Calculated properties

RhNi4Fe (P6/mmm, No. 191)
functional: r2SCAN
interband contribution to ε_2 at 3 eV: 14
interband contribution to ε_2 at 5 eV: 4.8

GaRh5Y2B2 (P4/mbm, No. 127)
functional: r2SCAN
interband contribution to ε_2 at 0.5 eV: 41
interband contribution to ε_2 at 0.75 eV: 46
interband contribution to ε_2 at 1 eV: 29
interband contribution to ε_2 at 1.25 eV: 21
interband contribution to ε_2 at 1.5 eV: 19
interband contribution to ε_2 at 2 eV: 18

Al3Ru4Sc2 (P-3m1, No. 164)
functional: r2SCAN
interband contribution to ε_2 at 3 eV: 14
interband contribution to ε_2 at 5 eV: 13

SnGaAg2Te4 (Fmm2, No. 42)
functional: r2SCAN+rVV10
interband contribution to ε_2 at 3 eV: 6.8
interband contribution to ε_2 at 5 eV: 9.4

CuCaSrBa2 (P4/mmm, No. 123)
functional: r2SCAN
interband contribution to ε_2 at 3 eV: 4.9
interband contribution to ε_2 at 5 eV: 1.9

GaCaBa (P4/nmm, No. 129)
functional: r2SCAN
interband contribution to ε_2 at 0.5 eV: 23
interband contribution to ε_2 at 0.75 eV: 12
interband contribution to ε_2 at 1 eV: 11
interband contribution to ε_2 at 1.25 eV: 16
interband contribution to ε_2 at 1.5 eV: 21
interband contribution to ε_2 at 2 eV: 15

Sc5MgAs6 (C2/m)
functional: r2SCAN
interband contribution to ε_2 at 3 eV: 13
interband contribution to ε_2 at 5 eV: 8.1

DyPd2Sn (Fm-3m)
functional: r2SCAN
interband contribution to ε_2 at 0.5 eV: 43
interband contribution to ε_2 at 0.75 eV: 37
interband contribution to ε_2 at 1 eV: 22
interband contribution to ε_2 at 1.25 eV: 31
interband contribution to ε_2 at 1.5 eV: 24
interband contribution to ε_2 at 2 eV: 12

MgRhP (Pnma)
functional: r2SCAN
interband contribution to ε_2 at 0.5 eV: 32
interband contribution to ε_2 at 0.75 eV: 26
interband contribution to ε_2 at 1 eV: 24
interband contribution to ε_2 at 1.25 eV: 28
interband contribution to ε_2 at 1.5 eV: 22
interband contribution to ε_2 at 2 eV: 10

SrNi3B (Imma)
functional: r2SCAN
interband contribution to ε_2 at 3 eV: 8.4
interband contribution to ε_2 at 5 eV: 5.3

La4P2TeSe (P2/m, No. 10)
functional: r2SCAN+rVV10
interband contribution to ε_2 at 3 eV: 4.8
interband contribution to ε_2 at 5 eV: 8.5

InSc6As2Se3 (C2/m, No. 12)
functional: r2SCAN
interband contribution to ε_2 at 0.5 eV: 27
interband contribution to ε_2 at 0.75 eV: 18
interband contribution to ε_2 at 1 eV: 17
interband contribution to ε_2 at 1.25 eV: 15
interband contribution to ε_2 at 1.5 eV: 13
interband contribution to ε_2 at 2 eV: 10

Ga2AgY (Cmcm, No. 63)
functional: r2SCAN
interband contribution to ε_2 at 0.5 eV: 27
interband contribution to ε_2 at 0.75 eV: 42
interband contribution to ε_2 at 1 eV: 26
interband contribution to ε_2 at 1.25 eV: 23
interband contribution to ε_2 at 1.5 eV: 28
interband contribution to ε_2 at 2 eV: 21

Sn2Pt9Sb (P4/mmm, No. 123)
functional: r2SCAN
interband contribution to ε_2 at 0.5 eV: 20
interband contribution to ε_2 at 0.75 eV: 18
interband contribution to ε_2 at 1 eV: 18
interband contribution to ε_2 at 1.25 eV: 14
interband contribution to ε_2 at 1.5 eV: 15
interband contribution to ε_2 at 2 eV: 40

SnPdTb (Pnma, No. 62)
functional: r2SCAN
interband contribution to ε_2 at 0.5 eV: 32
interband contribution to ε_2 at 0.75 eV: 19
interband contribution to ε_2 at 1 eV: 18
interband contribution to ε_2 at 1.25 eV: 19
interband contribution to ε_2 at 1.5 eV: 18
interband contribution to ε_2 at 2 eV: 13

GaCu3Zr2 (Fmmm, No. 69)
functional: r2SCAN
interband contribution to ε_2 at 0.5 eV: 63
interband contribution to ε_2 at 0.75 eV: 39
interband contribution to ε_2 at 1 eV: 30
interband contribution to ε_2 at 1.25 eV: 27
interband contribution to ε_2 at 1.5 eV: 25
interband contribution to ε_2 at 2 eV: 20

Sn3In4Ba2Ge (P-4m2, No. 115)
functional: r2SCAN
interband contribution to ε_2 at 0.5 eV: 33
interband contribution to ε_2 at 0.75 eV: 26
interband contribution to ε_2 at 1 eV: 16
interband contribution to ε_2 at 1.25 eV: 16
interband contribution to ε_2 at 1.5 eV: 19
interband contribution to ε_2 at 2 eV: 25

InLaSr (P63/mmc, No. 194)
functional: r2SCAN
interband contribution to ε_2 at 0.5 eV: 30
interband contribution to ε_2 at 0.75 eV: 28
interband contribution to ε_2 at 1 eV: 27
interband contribution to ε_2 at 1.25 eV: 34
interband contribution to ε_2 at 1.5 eV: 28
interband contribution to ε_2 at 2 eV: 19

CuPdLa2Si2 (P-6m2, No. 187)
functional: r2SCAN
interband contribution to ε_2 at 3 eV: 11
interband contribution to ε_2 at 5 eV: 8.1

RuY2Ge (Amm2, No. 38)
functional: r2SCAN
interband contribution to ε_2 at 3 eV: 14
interband contribution to ε_2 at 5 eV: 6.2

CuPt4Sr2As3 (P-4m2, No. 115)
functional: r2SCAN
interband contribution to ε_2 at 0.5 eV: 32
interband contribution to ε_2 at 0.75 eV: 18
interband contribution to ε_2 at 1 eV: 16
interband contribution to ε_2 at 1.25 eV: 15
interband contribution to ε_2 at 1.5 eV: 16
interband contribution to ε_2 at 2 eV: 16

La2Cu3Ga5 (Ibam)
functional: r2SCAN
interband contribution to ε_2 at 0.5 eV: 59
interband contribution to ε_2 at 0.75 eV: 38
interband contribution to ε_2 at 1 eV: 26
interband contribution to ε_2 at 1.25 eV: 19
interband contribution to ε_2 at 1.5 eV: 17
interband contribution to ε_2 at 2 eV: 18

Ga5Pd3La2 (Ibam, No. 72)
functional: r2SCAN
interband contribution to ε_2 at 0.5 eV: 86
interband contribution to ε_2 at 0.75 eV: 66
interband contribution to ε_2 at 1 eV: 40
interband contribution to ε_2 at 1.25 eV: 29
interband contribution to ε_2 at 1.5 eV: 20
interband contribution to ε_2 at 2 eV: 14

Zn2Pd4La3 (C2/m, No. 12)
functional: r2SCAN
interband contribution to ε_2 at 0.5 eV: 89
interband contribution to ε_2 at 0.75 eV: 54
interband contribution to ε_2 at 1 eV: 42
interband contribution to ε_2 at 1.25 eV: 29
interband contribution to ε_2 at 1.5 eV: 19
interband contribution to ε_2 at 2 eV: 12

MnLaSi2 (Cmcm, No. 63)
functional: r2SCAN
interband contribution to ε_2 at 0.5 eV: 53
interband contribution to ε_2 at 0.75 eV: 41
interband contribution to ε_2 at 1 eV: 32
interband contribution to ε_2 at 1.25 eV: 24
interband contribution to ε_2 at 1.5 eV: 24
interband contribution to ε_2 at 2 eV: 21

Ga3AuLa4 (Pmm2, No. 25)
functional: r2SCAN
interband contribution to ε_2 at 0.5 eV: 63
interband contribution to ε_2 at 0.75 eV: 41
interband contribution to ε_2 at 1 eV: 31
interband contribution to ε_2 at 1.25 eV: 24
interband contribution to ε_2 at 1.5 eV: 20
interband contribution to ε_2 at 2 eV: 20

SrAlBi (Pnma)
functional: r2SCAN+rVV10
interband contribution to ε_2 at 3 eV: 14
interband contribution to ε_2 at 5 eV: 6.0

Ir3W2B5 (Imm2, No. 44)
functional: r2SCAN
interband contribution to ε_2 at 3 eV: 21
interband contribution to ε_2 at 5 eV: 12

CuPt5Pd6 (Cmmm, No. 65)
functional: r2SCAN
interband contribution to ε_2 at 3 eV: 11
interband contribution to ε_2 at 5 eV: 4.4

Sn2Ga2Mg3 (C2/m, No. 12)
functional: r2SCAN
interband contribution to ε_2 at 3 eV: 26
interband contribution to ε_2 at 5 eV: 3.8

MnCu2TlS4 (I-42m, No. 121)
functional: r2SCAN
interband contribution to ε_2 at 0.5 eV: 15
interband contribution to ε_2 at 0.75 eV: 11
interband contribution to ε_2 at 1 eV: 4.4
interband contribution to ε_2 at 1.25 eV: 2.5
interband contribution to ε_2 at 1.5 eV: 3.4
interband contribution to ε_2 at 2 eV: 4.8

AlPt3La2Si4 (P-4m2, No. 115)
functional: r2SCAN
interband contribution to ε_2 at 3 eV: 13
interband contribution to ε_2 at 5 eV: 9.0